Crystal	Space group	System	Theory	Remark	Surface energy [J/m²]
Al2CS	R-3m	(0001) surface	DFT (r2SCAN)	-	0.03
rhombohedral CaTiO3	R-3, rhombohedral	(01-12) face	DFT (r2SCAN)	-	0.95
tetragonal Cu5Au6	I4/mmm, tetragonal	(001) face	DFT (r2SCAN)	-	0.85
cubic ScZr3O	Pm-3m, cubic	(111) face	DFT (r2SCAN)	-	1.57
orthorhombic LiNi2O4	Imma, orthorhombic	(011) face	r2SCAN+U+rVV10	-	1.58
δ-SrSiO3	-	(001) face	DFT (r2SCAN)	-	0.46
trigonal WAlSi	P3212, trigonal	(2-1-11) face	DFT (r2SCAN)	-	2.20
orthorhombic Ba3ZnB5O10(PO4)	Pmn21, orthorhombic	(101) face	DFT (r2SCAN)	may be polar	0.68
hexagonal ScRuGe	P-62m, hexagonal	(10-11) face	r2SCAN+rVV10	-	2.26
cubic Pr3AlN	Pm-3m, cubic	(310) face	DFT (r2SCAN)	-	1.19
orthorhombic Ta4Nb8O28BrF3	Cmmm, orthorhombic	(011) face	DFT (r2SCAN)	perhaps lowered by a distortion	0.76
orthorhombic CsSmZnTe3	Cmcm, orthorhombic	(041) face	r2SCAN+rVV10	-	0.39
La2CuO4	Cmce	(131) surface	DFT (r2SCAN)	-	1.04
Ti4Ga2AlGe5	I-4m2	(001) surface	DFT-PBEsol	-	1.58
Cu2CdGeTe2Se2	Fmm2	(011) surface	r2SCAN+rVV10	-	0.52
Y3Pd4	R-3	(11-20) surface	DFT (r2SCAN)	-	1.29
monoclinic Zn16Si16CSb31	C2, monoclinic	(20-1) face	DFT (r2SCAN)	-	0.68
orthorhombic Ca2RuO4	Pbca, orthorhombic	(001) face	DFT (r2SCAN)	-	0.83
V5SiC2	Immm	(103) surface	DFT (r2SCAN)	-	2.45
rhombohedral Sc3MoO6	R-3, rhombohedral	(11-20) face	DFT (r2SCAN)	-	1.51
orthorhombic La2Pd5Cu5	Pmmm, orthorhombic	(100) face	DFT (r2SCAN)	-	1.45
monoclinic P4S4	P21/c, monoclinic	(011) face	r2SCAN+rVV10	-	0.16
monoclinic NaCaPt2Ge	C2, monoclinic	(110) face	DFT (r2SCAN)	-	0.97
tetragonal LaNiAl6	P4/mmm, tetragonal	(113) face, NM calculation	DFT (r2SCAN)	-	1.33
chalcopyrite ZnSnP2	-	(001) face	r2SCAN+rVV10	may be polar	1.20
hexagonal YHf2B6	P6/mmm, hexagonal	(21-31) face	DFT (r2SCAN)	-	2.83
hexagonal Lu4AlN3	P63/mmc, hexagonal	(10-13) face	DFT (r2SCAN)	perhaps lowered by a distortion	1.74
orthorhombic LaSc2Se4	Cmcm, orthorhombic	(023) face	DFT (r2SCAN)	-	0.61
Sb4As2Se3	C2/m	(001) surface	r2SCAN+rVV10	perhaps lowered by a distortion	0.27
hexagonal LiZnSb	-	(11-20) face	DFT (r2SCAN)	-	0.52
orthorhombic Zr3BiO	Cmcm, orthorhombic	(131) face	DFT (r2SCAN)	perhaps lowered by a distortion	0.94
HfRh3	Pm-3m	(110) surface	DFT (r2SCAN)	-	2.51